Simulation summary

| Crystal | Symmetry | System | Functional | Remark | Electron affinity [eV] | expt. |
|---|---|---|---|---|---|---|
| NiAs-type baria | - | (11-20) facet, 7.5 Å thick film | HSEsol | - | 0.53 | BaO (Fm-3m): electron affinity = 1 eV (single crystal, approximate value, optical) |
| BaTlAs | P3m1 | (11-20) surface, 11.5 Å film | HISS+SOC | - | 2.79 | - |
| Cs2ThI6 | P-3m1 | (10-10) facet, 21.7 Å thick film | HISS+SOC | - | 2.17 | - |
| BeGeN2 | - | (110) film, about 7 Å thick (on the ordered crystal's own axes), with Ca for the outermost Be | r²SCAN | - | 1.57 | - |
| BaScTe3 | C2/m | (110) surface, 11.0 Å film | HISS+SOC | - | 2.62 | - |
| TiSn4S9Se | Cm | sheet, 2 layers | vdW-DF-cx | - | 5.93 | - |
| Al4P2AsSb | P3m1 | (11-20) facet, 8.0 Å thick film | PBEsol+D3(BJ) | - | 3.95 | - |
| Rb2ReCl6 | Fm-3m | (111) facet, 5.7 Å thick film | GGA-PBEsol | not the ground state | 4.16 | - |
| TeSe2 | R-3m | 2D form, 3-layer stack | r2SCAN+D3(BJ) | - | 5.21 | - |
| Ca5MgS6 | C2/m | (010) surface, 17.7 Å film | TASK | - | 0.78 | - |
| BiAsS3 | Pnma | (010) surface, 7.5 Å film | LDA | - | 4.27 | - |
| RbAgO2 | C2/c | (100) facet, 13.1 Å thick film | HSE | - | 2.80 | - |